First-principles data

CoPO₄·H₂O (C2/c) was studied in r²SCAN+U, where its electrons per atom (filled shells, Co 3d) equals 6.7, its band centre from the valence band top (filled shells, Co 3d) equals -4.74 eV, its electrons per atom (filled shells, H 1s) equals 0.4, its band centre from the valence band top (filled shells, H 1s) equals -7.45 eV, its electrons per atom (filled shells, P 3p) equals 1.0 and its band centre from the valence band top (filled shells, P 3p) equals -5.01 eV.
Ga₂NbZr₂ (P4/mbm) was studied in r²SCAN, where its electrons per atom (filled shells, Ga 4p) equals 2.4 and its band centre from the Fermi level (filled shells, Ga 4p) equals -2.10 eV.
Rh2IrPt2 (Immm) was studied in r²SCAN, where its electrons per atom (filled shells, Rh 4d) equals 8.2, its band centre from the Fermi level (filled shells, Rh 4d) equals -3.10 eV, its electrons per atom (filled shells, Ir 5d) equals 7.8, its band centre from the Fermi level (filled shells, Ir 5d) equals -3.71 eV, its electrons per atom (filled shells, Pt 5d) equals 8.9 and its band centre from the Fermi level (filled shells, Pt 5d) equals -3.76 eV.
Within r²SCAN, WLu₂Ba₃O₉ (P-3m1) is found to have an electrons per atom (filled shells, Ba 5p) of 5.9, a band centre from the valence band top (filled shells, Ba 5p) of -11.28 eV, an electrons per atom (filled shells, Lu 5d) of 1.4, a band centre from the valence band top (filled shells, Lu 5d) of -2.66 eV, an electrons per atom (filled shells, Lu 4f) of 14 and a band centre from the valence band top (filled shells, Lu 4f) of -1.47 eV.
Hf₂Pb₄Sb₂O₁₃ (Imm2) was studied in r²SCAN, where its electrons per atom (filled shells, Pb 6s) equals 1.8, its band centre from the valence band top (filled shells, Pb 6s) equals -5.52 eV, its electrons per atom (filled shells, Pb 6p) equals 1.0, its band centre from the valence band top (filled shells, Pb 6p) equals -2.96 eV, its electrons per atom (filled shells, Hf 5d) equals 1.7 and its band centre from the valence band top (filled shells, Hf 5d) equals -3.20 eV.
EuScO3 (Pnma) was studied in r²SCAN, where its electrons per atom (filled shells, O 2p) equals 4.9 and its band centre from the valence band top (filled shells, O 2p) equals -1.99 eV.
MgSnGeO5 (C2/c) was studied in r²SCAN, where its electrons per atom (filled shells, Sn 5s) equals 0.6, its band centre from the valence band top (filled shells, Sn 5s) equals -6.66 eV, its electrons per atom (filled shells, Sn 5p) equals 0.9, its band centre from the valence band top (filled shells, Sn 5p) equals -4.03 eV, its electrons per atom (filled shells, Ge 4s) equals 0.5 and its band centre from the valence band top (filled shells, Ge 4s) equals -7.31 eV.
La2TiAu3Ge4 (P-4m2) was studied in r²SCAN, where its electrons per atom (filled shells, Au 5d) equals 9.5, its band centre from the Fermi level (filled shells, Au 5d) equals -5.58 eV, its electrons per atom (filled shells, Ge 4s) equals 1.5, its band centre from the Fermi level (filled shells, Ge 4s) equals -8.81 eV, its electrons per atom (filled shells, Ge 4p) equals 3.0 and its band centre from the Fermi level (filled shells, Ge 4p) equals -3.37 eV.
Within r²SCAN, Ag3Zn4 (I4/mmm) is found to have an electrons per atom (filled shells, Ag 4d) of 9.9, a band centre from the Fermi level (filled shells, Ag 4d) of -5.22 eV, an electrons per atom (filled shells, Zn 3d) of 10 and a band centre from the Fermi level (filled shells, Zn 3d) of -7.88 eV.
Pu₂MnN₂Te₂ (C2/m) was studied in r²SCAN, where its electrons per atom (filled shells, N 2p) equals 3.9, its band centre from the Fermi level (filled shells, N 2p) equals -3.47 eV, its electrons per atom (filled shells, Te 5s) equals 1.6, its band centre from the Fermi level (filled shells, Te 5s) equals -11.19 eV, its electrons per atom (filled shells, Te 5p) equals 4.3 and its band centre from the Fermi level (filled shells, Te 5p) equals -2.71 eV.
Cs2AgCdF6 (I4/mmm) was studied in r²SCAN, where its electrons per atom (filled shells, Cs 5p) equals 6.0, its band centre from the valence band top (filled shells, Cs 5p) equals -5.97 eV, its electrons per atom (filled shells, Ag 4d) equals 9.3, its band centre from the valence band top (filled shells, Ag 4d) equals -2.60 eV, its electrons per atom (filled shells, Cd 4d) equals 9.9 and its band centre from the valence band top (filled shells, Cd 4d) equals -6.21 eV.
Al₂Cu₁₅La₂ (R-3m) was studied in r²SCAN, where its electrons per atom (filled shells, Al 3p) equals 2.6 and its band centre from the Fermi level (filled shells, Al 3p) equals -3.89 eV.
MgBi₂Se₄ (R-3m) was studied in r²SCAN+rVV10, where its electrons per atom (filled shells, Bi 6s) equals 2.0, its band centre from the valence band top (filled shells, Bi 6s) equals -10.52 eV, its electrons per atom (filled shells, Bi 6p) equals 2.3, its electrons per atom (filled shells, Se 4p) equals 4.7 and its band centre from the valence band top (filled shells, Se 4p) equals -2.57 eV.
Au₃AgPd₄ (P2/m) was studied in r²SCAN, where its electrons per atom (filled shells, Pd 4d) equals 9.4, its band centre from the Fermi level (filled shells, Pd 4d) equals -2.10 eV, its electrons per atom (filled shells, Ag 4d) equals 9.9, its band centre from the Fermi level (filled shells, Ag 4d) equals -4.30 eV, its electrons per atom (filled shells, Au 5d) equals 9.7 and its band centre from the Fermi level (filled shells, Au 5d) equals -4.03 eV.
Within r²SCAN, La₃Ge (Pnma) is found to have an electrons per atom (filled shells, La 5d) of 2.1, a band centre from the Fermi level (filled shells, La 5d) of -1.24 eV, an electrons per atom (filled shells, La 4f) of 0.1, a band centre from the Fermi level (filled shells, La 4f) of -1.01 eV, an electrons per atom (filled shells, Ge 4s) of 1.4 and a band centre from the Fermi level (filled shells, Ge 4s) of -7.91 eV.
Al₂Au₄MgY (R-3m) was studied in r²SCAN, where its electrons per atom (filled shells, Y 4d) equals 2.2, its band centre from the Fermi level (filled shells, Y 4d) equals -2.60 eV, its electrons per atom (filled shells, Au 5d) equals 9.7, its band centre from the Fermi level (filled shells, Au 5d) equals -5.36 eV, its electrons per atom (filled shells, Al 3p) equals 2.7 and its band centre from the Fermi level (filled shells, Al 3p) equals -3.75 eV.
Within r²SCAN+rVV10, Fr5KH6 (C2/m) is found to have an electrons per atom (filled shells, K 3p) of 6.0, a band centre from the valence band top (filled shells, K 3p) of -13.57 eV, an electrons per atom (filled shells, H 1s) of 1.6 and a band centre from the valence band top (filled shells, H 1s) of -0.74 eV.
Within r²SCAN, Bi₂LaO₄Te (P4/mmm) is found to have an electrons per atom (filled shells, Bi 6p) of 1.5, a band centre from the Fermi level (filled shells, Bi 6p) of -3.99 eV, an electrons per atom (filled shells, O 2p) of 4.9, a band centre from the Fermi level (filled shells, O 2p) of -2.92 eV, an electrons per atom (filled shells, Te 5s) of 1.9 and a band centre from the Fermi level (filled shells, Te 5s) of -10.10 eV.
SnCuIr₂ (Fm-3m) was studied in r²SCAN, where its electrons per atom (filled shells, Ir 5d) equals 8.3, its band centre from the Fermi level (filled shells, Ir 5d) equals -2.85 eV, its electrons per atom (filled shells, Cu 3d) equals 9.7, its band centre from the Fermi level (filled shells, Cu 3d) equals -2.46 eV, its electrons per atom (filled shells, Sn 5s) equals 1.3 and its band centre from the Fermi level (filled shells, Sn 5s) equals -9.09 eV.
Within r²SCAN, BaCm₂F₈ (C2/m) is found to have an electrons per atom (filled shells, F 2p) of 5.6 and a band centre from the valence band top (filled shells, F 2p) of -3.47 eV.
Within r²SCAN, RuNiCaAs₂ (I-4m2) is found to have an electrons per atom (filled shells, Ni 3d) of 8.9, a band centre from the Fermi level (filled shells, Ni 3d) of -2.43 eV, an electrons per atom (filled shells, Ru 4d) of 7.4, a band centre from the Fermi level (filled shells, Ru 4d) of -3.03 eV, an electrons per atom (filled shells, As 4s) of 1.7 and a band centre from the Fermi level (filled shells, As 4s) of -12.12 eV.
Al₂Fe₂LaB (P4/mmm) was studied in r²SCAN, where its electrons per atom (filled shells, Al 3p) equals 2.2, its band centre from the Fermi level (filled shells, Al 3p) equals -2.80 eV, its electrons per atom (filled shells, B 2p) equals 2.6 and its band centre from the Fermi level (filled shells, B 2p) equals -3.22 eV.
Within r²SCAN, Y3Cu4Sn4 (Immm) is found to have an electrons per atom (filled shells, Sn 5p) of 3.3 and a band centre from the Fermi level (filled shells, Sn 5p) of -2.76 eV.
Within r²SCAN+rVV10, Cu₃Fr₃Sb₂ (R-3m) is found to have an electrons per atom (filled shells, Cu 3d) of 9.9, a band centre from the valence band top (filled shells, Cu 3d) of -1.72 eV, an electrons per atom (filled shells, Sb 5s) of 1.7, a band centre from the valence band top (filled shells, Sb 5s) of -8.59 eV, an electrons per atom (filled shells, Sb 5p) of 4.4 and a band centre from the valence band top (filled shells, Sb 5p) of -1.57 eV.
GaZn₂NiLa (P4/mmm) was studied in r²SCAN, where its electrons per atom (filled shells, Zn 3d) equals 10, its band centre from the Fermi level (filled shells, Zn 3d) equals -7.32 eV, its electrons per atom (filled shells, Ga 4s) equals 1.3, its band centre from the Fermi level (filled shells, Ga 4s) equals -6.46 eV, its electrons per atom (filled shells, Ga 4p) equals 2.5 and its band centre from the Fermi level (filled shells, Ga 4p) equals -2.72 eV.
CdMoO₆P (P2₁/c) was studied in r²SCAN+U, where its electrons per atom (filled shells, O 2p) equals 5.0 and its band centre from the valence band top (filled shells, O 2p) equals -3.53 eV.
Heusler InNi₂Sc was studied in r²SCAN, where its electrons per atom (filled shells, Sc 3d) equals 1.9, its band centre from the Fermi level (filled shells, Sc 3d) equals -2.30 eV, its electrons per atom (filled shells, Ni 3d) equals 8.9, its band centre from the Fermi level (filled shells, Ni 3d) equals -1.82 eV, its electrons per atom (filled shells, In 5s) equals 1.2 and its band centre from the Fermi level (filled shells, In 5s) equals -6.60 eV.
Ag6Zn6Bi (Immm) was studied in r²SCAN, where its electrons per atom (filled shells, Bi 6p) equals 3.9 and its band centre from the Fermi level (filled shells, Bi 6p) equals -3.14 eV.
Within r²SCAN, Co₂La₃Si₄ (C2/m) is found to have an electrons per atom (filled shells, La 5d) of 2.3, a band centre from the Fermi level (filled shells, La 5d) of -2.45 eV, an electrons per atom (filled shells, La 4f) of 0.2, a band centre from the Fermi level (filled shells, La 4f) of -1.66 eV, an electrons per atom (filled shells, Co 3d) of 7.9 and a band centre from the Fermi level (filled shells, Co 3d) of -1.97 eV.
Within r²SCAN, SnZnAu₁₄ (P4/mmm) is found to have an electrons per atom (filled shells, Au 5d) of 9.8, a band centre from the Fermi level (filled shells, Au 5d) of -4.48 eV, an electrons per atom (filled shells, Zn 3d) of 10, a band centre from the Fermi level (filled shells, Zn 3d) of -7.81 eV, an electrons per atom (filled shells, Sn 5s) of 1.6 and a band centre from the Fermi level (filled shells, Sn 5s) of -7.82 eV.
Within r²SCAN+rVV10, In₂SbAs (I-42d) is found to have an electrons per atom (filled shells, In 5s) of 1.1, a band centre from the valence band top (filled shells, In 5s) of -5.89 eV, an electrons per atom (filled shells, In 5p) of 1.8, an electrons per atom (filled shells, Sb 5s) of 1.5, a band centre from the valence band top (filled shells, Sb 5s) of -9.20 eV and an electrons per atom (filled shells, Sb 5p) of 3.5.
AlPdIrSc (F-43m) was studied in r²SCAN, where its electrons per atom (filled shells, Sc 3d) equals 1.8, its band centre from the Fermi level (filled shells, Sc 3d) equals -3.10 eV, its electrons per atom (filled shells, Ir 5d) equals 8.2, its band centre from the Fermi level (filled shells, Ir 5d) equals -3.00 eV, its electrons per atom (filled shells, Pd 4d) equals 9.3 and its band centre from the Fermi level (filled shells, Pd 4d) equals -3.91 eV.